Crystal; Symmetry; Functional; Direct absorption onset at α = 1 μm⁻¹ [eV]; Calculated onset energy in excess of the band gap Eg [eV]; Direct absorption onset at α = 10 μm⁻¹ [eV]; Direct absorption coefficient at 589 nm [per μm]; Ideal solar conversion efficiency of a 0.5 micron thick PV cell without phonon-assisted absorption [%]
CaCo(AsO4)F; #15; r2SCAN+U shifted to the HSE06 gap; 5.19; 0.79; 6.02; 0.00; 0.0
(NH4)2SnP4O13; P-1; r2SCAN+rVV10 shifted to the HSE06 gap; 6.57; 0.27; 7.26; 0.00; 0.0
Fe2(NH3)10OCl4·8NH3; P-1; r2SCAN+U+rVV10 shifted to the HSE06 gap; 4.14; 0.15; 4.63; 0.00; 0.0
CsCaGaS3; #63; r2SCAN+rVV10 shifted to the HSE06 gap; 3.19; 0.12; 4.95; 0.00; 2.8
sumanene; #161; r2SCAN+rVV10 shifted to the HSE06 gap; 3.61; 0.01; 4.10; 0.00; 0.8
C14H10F2O4S2; #2; r2SCAN+rVV10 shifted to the HSE06 gap; 3.28; 0.06; 3.31; 0.00; 2.0
Cs2BaNb2O7; #12; r2SCAN shifted to the HSE06 gap; 4.52; 1.11; 4.81; 0.00; 0.0
C11H22N2S4; #4; r2SCAN+rVV10 shifted to the HSE06 gap; 4.16; 0.09; 4.61; 0.00; 0.0